Calculated properties

mBJ run on ordered Ge1.5Si1.5N4 in R-3m, #166, carbon at the nitrogen position (next to 2 Ge and 2 Si), doped with 12.5% carbon finished: net spin moment of the cell = 1 μB, largest spin moment on one atom = 0.365 μB
DFT-r2SCAN run on MgZn2O3 in R3, #146, neutral oxygen vacancy (site 4 of 4), 24-atom supercell finished: mean outward shift of the defect site's first shell of neighbours = -0.204 Å, largest shift of a host atom = 0.255 Å